Within ωB97M-V//ωB97X-D3(BJ), gaseous RhCp(NMe3) (name: (cyclopentadienyl)(trimethylamine)rhodium) is found to have a ΔE_elec(singlet − triplet) of 0.23 eV.
Within r2SCAN-D4//ωB97X-D3(BJ), gaseous Ir(NMe2)2⁺ (triplet, cation of: bis(dimethylamido)iridium) (remark: the singlet is spin-contaminated, so the true gap is probably about twice this; a ground state's spin is unsure) is found to have a ΔE_elec(singlet − triplet) of 0.09 eV.
gaseous MoF2(NH2)⁻ (triplet, anion of: amidodifluoromolybdenum) was studied in ωB97M-V//ωB97X-D3(BJ) (remark: the singlet is spin-contaminated, so the true gap is probably about twice this; a ground state's spin is unsure), where its ΔE_elec(singlet − triplet) equals 0.32 eV.
Within r2SCAN-D4//ωB97X-D3(BJ), gaseous TiH⁻ (triplet, anion of: titanium monohydride) (remark: the singlet is spin-contaminated, so the true gap is probably about twice this) is found to have a ΔE_elec(singlet − triplet) of 0.57 eV.
gaseous IrMeF2 (name: difluoro(methyl)iridium) was studied in PBE0-D3(BJ)//ωB97X-D3(BJ) (remark: the singlet is spin-contaminated, so the true gap is probably about twice this), where its ΔE_elec(singlet − triplet) equals 0.35 eV.
Within PBE0-D3(BJ)//ωB97X-D3(BJ), gaseous MoF4(NH2)⁻ (triplet, anion of: amidotetrafluoromolybdenum) (remark: the singlet is spin-contaminated, so the true gap is probably about twice this) is found to have a ΔE_elec(singlet − triplet) of 0.33 eV.
gaseous PdOF⁻ (triplet, anion of: fluorooxopalladium) was studied in r2SCAN-D4//ωB97X-D3(BJ) (remark: the singlet is spin-contaminated, so the true gap is probably about twice this), where its ΔE_elec(singlet − triplet) equals 0.34 eV.
Within PBE0-D3(BJ)//ωB97X-D3(BJ), gaseous Nb(NEt2)2⁻ (triplet, anion of: bis(diethylamido)niobium) (remark: the singlet is spin-contaminated, so the true gap is probably about twice this) is found to have a ΔE_elec(singlet − triplet) of 0.29 eV.
gaseous TiCpCl (name: chloro(cyclopentadienyl)titanium) was studied in ωB97M-V//ωB97X-D3(BJ) (remark: the singlet is spin-contaminated, so the true gap is probably about twice this), where its ΔE_elec(singlet − triplet) equals 0.31 eV.
Within PBE0-D3(BJ)//ωB97X-D3(BJ), gaseous RhCl(NH2)⁻ (triplet, anion of: amidochlororhodium) (remark: the singlet is spin-contaminated, so the true gap is probably about twice this) is found to have a ΔE_elec(singlet − triplet) of 0.26 eV.
Within B2GP-PLYP-D3(BJ)//ωB97X-D3(BJ), gaseous V(OH)4⁻ (triplet, anion of: tetrahydroxovanadium) (remark: the singlet is spin-contaminated, so the true gap is probably about twice this) is found to have a ΔE_elec(singlet − triplet) of 0.61 eV.
gaseous ReI4⁺ (triplet, cation of: rhenium tetraiodide) was studied in r2SCAN-D4//ωB97X-D3(BJ) (remark: the singlet is spin-contaminated, so the true gap is probably about twice this), where its ΔE_elec(singlet − triplet) equals 0.27 eV.
Within B2GP-PLYP-D3(BJ)//ωB97X-D3(BJ), gaseous Bi(NMe2) (name: (dimethylamido)bismuth) (remark: the singlet is spin-contaminated, so the true gap may differ much; a ground state's spin is unsure) is found to have a ΔE_elec(singlet − triplet) of 0.17 eV.
gaseous WOBr3⁻ (triplet, anion of: tribromooxotungsten) was studied in PBE0-D3(BJ)//ωB97X-D3(BJ) (remark: the singlet is spin-contaminated, so the true gap is probably about twice this), where its ΔE_elec(singlet − triplet) equals 0.27 eV.
Within PBE0-D3(BJ)//ωB97X-D3(BJ), gaseous Ir(OMe) (name: methoxoiridium) (remark: the singlet is spin-contaminated, so the true gap is probably about twice this) is found to have a ΔE_elec(singlet − triplet) of 0.24 eV.
Within B2GP-PLYP-D3(BJ)//ωB97X-D3(BJ), gaseous Co(allyl)(CO) (name: (allyl)(carbonyl)cobalt) (remark: the singlet is spin-contaminated, so the true gap is probably about twice this) is found to have a ΔE_elec(singlet − triplet) of 0.50 eV.
gaseous Sn(SH)⁻ (triplet, anion of: (sulfanyl)tin) was studied in B2GP-PLYP-D3(BJ)//ωB97X-D3(BJ) (remark: the singlet is spin-contaminated, so the true gap is probably about twice this), where its ΔE_elec(singlet − triplet) equals 0.20 eV.
Within r2SCAN-D4//ωB97X-D3(BJ), gaseous CoH(CO)2 (name: dicarbonylhydridocobalt) (remark: the singlet is spin-contaminated, so the true gap may differ much) is found to have a ΔE_elec(singlet − triplet) of 0.23 eV.
gaseous B(vinyl)2⁻ (triplet, anion of: divinylboron) was studied in PBE0-D3(BJ)//ωB97X-D3(BJ) (remark: the singlet is spin-contaminated, so the true gap is probably about twice this), where its ΔE_elec(singlet − triplet) equals 0.10 eV.
Within PBE0-D3(BJ)//ωB97X-D3(BJ), gaseous GeN⁺ (triplet, cation of: germanium mononitride) (remark: the singlet is spin-contaminated, so the true gap is probably about twice this) is found to have a ΔE_elec(singlet − triplet) of 0.49 eV.
Within B2GP-PLYP-D3(BJ)//ωB97X-D3(BJ), gaseous TaMe2⁺ (triplet, cation of: dimethyltantalum) (remark: the singlet is spin-contaminated, so the true gap is probably about twice this) is found to have a ΔE_elec(singlet − triplet) of 0.14 eV.
Within r2SCAN-D4//ωB97X-D3(BJ), gaseous IrCp(NCMe) (name: (acetonitrile)(cyclopentadienyl)iridium) (remark: the singlet is spin-contaminated, so the true gap is probably about twice this) is found to have a ΔE_elec(singlet − triplet) of 0.22 eV.
gaseous Mo(NtBu)(NH2)⁺ (triplet, cation of: amido(tert-butylimido)molybdenum) was studied in r2SCAN-D4//ωB97X-D3(BJ) (remark: the singlet is spin-contaminated, so the true gap is probably about twice this), where its ΔE_elec(singlet − triplet) equals 0.32 eV.
Within r2SCAN-D4//ωB97X-D3(BJ), gaseous CrO2 (name: chromium dioxide) (remark: the singlet is spin-contaminated, so the true gap is probably about twice this) is found to have a ΔE_elec(singlet − triplet) of 0.21 eV.